Calculated properties

When Ca3TeO6 [P21/c] is calculated with perturbation theory for the dielectric response (r²SCAN), the high-frequency dielectric constant ε_∞ used in the polaron model is 3.44.